When Ba4BiSb (space group P4/mmm) (2 + 2 superlattice) is calculated with WC, the density of states within about 0.4 eV of the Fermi level is 0.604 states/eV per atom, the shear modulus (Hill average) is 16.38 GPa, the Young's modulus (Hill average) is 41.32 GPa, the Poisson's ratio (Hill average) is 0.261, the longitudinal speed of sound in a polycrystal is 2.942 km/s and the transverse speed of sound in a polycrystal is 1.673 km/s.